DFT results

Compound & Space group & Case & Functional & Remark & Isotropic ¹⁷O hyperfine coupling a [MHz] & Axial ¹⁷O hyperfine coupling b (A∥ = a + 2b) [MHz] & Quadrupole coupling eQVzz/h of ¹⁷O [MHz] & Field-gradient asymmetry η & Net spin on the atom (in its Voronoi cell) [electrons] & Net p spin on the atom (in its PAW sphere) [electrons] \\
\hline
monoclinic HfO2 & P21/c & Ta on Hf's site next to interstitial H, charge +1, spin 1/2, about C1 symmetry, nucleus: O with 1 H at 1.91 Å, 1 Ta at 2.06 Å and 2 Hf at 2.08 to 2.14 Å, 2.06 Å from the atom with the most spin & HSE06 & this charge is never the stable one & 3.54 & -3.91 & -1.74 & 0.52 & 0.039 & 0.005 \\